- 4H-SiC (P63mc), B on Si's site next to interstitial C, 4H polytype, charge 0, spin 1/2, on the hexagonal site of Si, about Cs symmetry, nucleus: C with 1 C at 1.52 Å and 3 Si at 1.84 to 1.94 Å, 1.52 Å from the atom with the most spin: DFT-HSE06 ¹³C isotropic hyperfine parameter a_iso -24.3 MHz, dipolar ¹³C hyperfine coupling constant T (A∥ = a_iso + 2T) -0.95 MHz, Voronoi spin population of the atom 0.009 electrons, s-orbital spin population in the atom's PAW sphere -0.004 electrons, p-projected spin magnetization within the atom's PAW sphere -0.015 electrons